potassium cerium scandium sulfide (K2CeSc2S6) [C2/m] by r2SCAN+rVV10 → volume 26 Å³/atom
hafnium copper oxide (Hf4Cu2O) [Fd-3m] by r2SCAN → volume 16 Å³/atom
yttrium zirconium silicide (Y2ZrSi2) [P4/mbm] by r2SCAN → volume 22 Å³/atom
Y2CClF [P3m1] by r2SCAN+rVV10 → volume 18 Å³/atom
sodium indium tungsten fluoride (NaInWF6) [P-31c] by r2SCAN+U → volume 18 Å³/atom
thallium silver calcium bromide (TlAgCa2Br6) [R3] by r2SCAN+rVV10 → volume 32 Å³/atom
Mg5Ag2In2 intermetallic [Cmce] by r2SCAN → volume 22 Å³/atom
La3Pt6Ga2 intermetallic [Im-3m] by r2SCAN → volume 21 Å³/atom
Sr3YS4 [Cmmm] by r2SCAN+rVV10 → volume 25 Å³/atom
VRhIr2 intermetallic [Ama2] by r2SCAN → volume 14 Å³/atom
CoRh7 intermetallic [Fm-3m] by r2SCAN → volume 14 Å³/atom
Mn23B6 [Fm-3m] by r2SCAN → volume 11 Å³/atom
Ca3La2Mg4 intermetallic [P-3m1] by r2SCAN → volume 33 Å³/atom
thallium ytterbium iodide (TlYbI3) [Cmcm] by r2SCAN+rVV10 → volume 38 Å³/atom
B2 cobalt monoaluminide [Pm-3m] by r2SCAN → volume 11 Å³/atom
Ba8PtGa2 intermetallic [C2/m] by r2SCAN → volume 42 Å³/atom